DFT results

| formula | space group | system | method | remark | result | experiment |
|---|---|---|---|---|---|---|
| PdCs2C2 (11-20) | No. 164 | 11.5 Å thick film | PBEsol | - | conduction band minimum below the vacuum level 1.10 eV | - |
| MoSSe | P-3m1 | sheet, 2 layers | PBE+D3(BJ) | - | cleavage energy Ecl 0.59 J/m^2 | - |
| AlGaAsP | No. 26 | - | PBEsol | - | formation energy from the elements -0.42 eV per atom | - |
| tetragonal tin monophosphide (110) | - | 10.8 Å thick film | PBEsol | - | surface formation energy 0.60 J/m^2 | - |
| Al14GeP12As3 | No. 8 | - | rSCAN | doubtful | max. atomic spin moment ms 0.032 Bohr magnetons | - |
| ordered Pd2Ge0.5Si0.5 | No. 174 | Ga-for-Ge substitution (GaGe) (site 3 of 3), substitution level 1/6 | PET-OMAD-S (machine-learned potential) | - | energy of substitution -0.26 eV | - |
| AlGa3In2AsP5 | No. 1 | - | PBE | - | formation energy from the elements -0.37 eV per atom | - |
| NiTiSi4 | No. 166 | - | PBEsol | - | V/N 14.5 A^3/atom | - |
| HfSeTe | - | sheet | PBEsol | - | work function φ 4.84 eV | - |
| InYSSe2 | No. 160 | - | PET-OMat-S+D3(BJ) (machine-learned potential) | - | V/N 25.5 A^3/atom | - |
| α-tin monosulfide (010) | No. 62 | 4.0 Å thick film | optB86b-vdW | - | conduction band minimum below the vacuum level 3.99 eV | SnS (Pnma): electron affinity 3.65 eV (single crystal, 300 K, XPS and IPES) |
| beta-Ge3N4 | P63/m | (0001) surface, 4.7 Å film | PBE0@PBE | - | computed direct gap Eg,dir 1.995 eV | - |
| Ga6In6S6TeSe5 | No. 157 | - | PBE+D3(BJ) | - | direction-averaged hole mass mh (harmonic mean) 0.305 m₀; E_mix (ref. InGaSSe and InGaSTe, both P-6m2) 0.376 meV/atom | - |
| ZnAg3 (010) | No. 12 | 8.5 Å thick film | PBE | - | density of states N(E) averaged over approximately EF ± 0.2 eV 0.318 states/eV per atom | - |
| Ga4SbP3 | P-43m | - | PBEsol | - | E_mix (ref. GaP and GaSb, both F-43m) 60.43 meV/atom | - |
| ZnCd3S2Se2 | No. 6 | In-for-Cd substitution (InCd) (site 3 of 3), substitution level 1/12 | WC | doubtful: it includes the strain energy of another functional's geometry | energy of substitution 0.77 eV | - |